Computed values

## O vacancy with added N near the interface of SiO₂ on the polar faces of 4H-SiC, depth 0.7 Å in a-SiO₂ from interface 2, on C-face 4H-SiC (000-1)
HSE results
remark: one site in one model
net spin moment of the cell at charge 0: 1 μ_B
shortest bond length of the N atom, to C, charge state 0: 1.407 angstrom
q_IAO(N), charge state 0: -0.60 e
max. Hirshfeld spin per atom (N, q = 0): 0.56 μ_B

## Ga on Si's site near the interface of amorphous SiO2 on amorphous InGaZnO4, 1.9 Å into the amorphous SiO2 from interface 1, at a site bonded to 4 O
HSE results
remark: one site in one model
net spin moment of the cell at charge -1: 0.00 μ_B
shortest bond length of the Ga atom, to O, charge state -1: 1.755 angstrom
q_IAO(Ga), charge state -1: 1.12 e

## an N dangling bond (backed by three Ga) with Se in place of the N near the interface of Si3N4 on the polar faces of GaN, 1.1 Å into the GaN from interface 2, the N face, (000-1), of GaN against Si3N4
HSE results
remark: one site in one model; the defect moves or rebonds away from this site; its depth differs with its charge
net spin moment of the cell at charge +2: 0.00 μ_B
shortest bond length of the Se atom, to N, charge state +2: 1.846 angstrom
q_IAO(Se), charge state +2: 0.32 e

## interstitial H near the HfSiO₄/Si(001) interface, 0.2 Å deep in a-HfSiO₄ beyond interface no. 2 (lower Si(001) face), attached to 1 O at charge state +1, to 1 Si at charge state -1
HSE results
remark: one site in one model; its depth differs with its charge
net spin moment of the cell at charge +1: 0.00 μ_B
shortest bond length of the H atom, to O, charge state +1: 0.980 angstrom
q_IAO(H), charge state +1: 0.40 e

## O vacancy with added H near the interface of monoclinic HfO₂(001) on amorphous SiO₂, 0.8 Å from interface 2 in m-HfO₂
HSE results
remark: one site in one model; the passivant doesn't stay bonded at the defect
net spin moment of the cell at charge +2: 1 μ_B
shortest bond length of the H atom, to O, charge state +2: 0.971 angstrom
q_IAO(H), charge state +2: 0.40 e
max. Hirshfeld spin per atom (Hf, q = +2): 0.52 μ_B

## interstitial Y atom in hydrogenated amorphous silicon containing 10 at.% hydrogen, charge state q = 0, lowest-energy site per supercell, averaged over supercells
r²SCAN results
remark: a learned potential made the glass; charge or spin leaves the guest in some cells
total spin magnetic moment: 1 μ_B

## H_i near the Al₂O₃/Al₀.₂₅Ga₀.₇₅N(0001) interface, depth 0.9 Å in Al₀.₂₅Ga₀.₇₅N from interface 2 (N-polar (000-1) Al₀.₂₅Ga₀.₇₅N/Al₂O₃), q = +1: bonded to 1 N, q = -1: bonded to 2 Al
HSE results
remark: one site in one model; the H stays a proton, with its electrons on the stack's own atoms
net spin moment of the cell at charge 0: 1 μ_B
shortest bond length of the H atom, to N, charge state 0: 1.038 angstrom
q_IAO(H), charge state 0: 0.21 e
max. Hirshfeld spin per atom (Ga, q = 0): 0.32 μ_B

## As vacancy near the Al₂O₃/In₀.₅Ga₀.₅As(001) interface with As termination, IF 1, upper As-terminated (001) In₀.₅Ga₀.₅As face against Al₂O₃, depth 9.7 Å in In₀.₅Ga₀.₅As, NN: 2 Ga, 2 In
HSE results
remark: one site in one model
net spin moment of the cell at charge -1: 0.00 μ_B
shortest distance between neighbouring atoms across the vacancy, Ga-In, charge state -1: 2.85 angstrom

## Ga-site vacancy close to the interface of SiO₂ on the polar Al₀.₂₅Ga₀.₇₅N faces, 3.9-Å depth in Al₀.₂₅Ga₀.₇₅N relative to interface 2, (000-1) (N-polar) Al₀.₂₅Ga₀.₇₅N face adjoining SiO₂, bonded to 4 N atoms
HSE results
remark: one site in one model; the defect moves or rebonds away from this site
net spin moment of the cell at charge +2: 1 μ_B
shortest distance between N atoms on opposite sides of the vacancy, charge state +2: 1.41 angstrom
max. Hirshfeld spin per atom (N, q = +2): 0.58 μ_B

## an O vacancy with added 2 H near the interface of amorphous Hf0.5Zr0.5O2 on amorphous SiO2, 1.2 Å into the amorphous Hf0.5Zr0.5O2 from interface 1
HSE results
remark: one site in one model; the passivant doesn't stay bonded at the defect; its depth differs with its charge
net spin moment of the cell at charge +3: 1 μ_B
max. Hirshfeld spin per atom (Hf, q = +3): 0.26 μ_B

## Ga on Al's site near the interface of Al2O3 on GaN(0001), 4.9 Å into the amorphous Al2O3 from interface 2, the N face, (000-1), of GaN against Al2O3, at a site bonded to 5 O
HSE results
remark: one site in one model
net spin moment of the cell at charge -1: 1 μ_B
shortest bond length of the Ga atom, to O, charge state -1: 1.873 angstrom
q_IAO(Ga), charge state -1: 0.85 e
max. Hirshfeld spin per atom (Ga, q = -1): 0.42 μ_B

## V_O with 2 N substituting for 2 adjacent O, near the amorphous HfO₂/amorphous Al₂O₃ interface, 0.1 Å deep in a-Al₂O₃, measured from interface 1
HSE results
remark: one site in one model
net spin moment of the cell at charge +1: 1 μ_B
max. Hirshfeld spin per atom (N, q = +1): 0.73 μ_B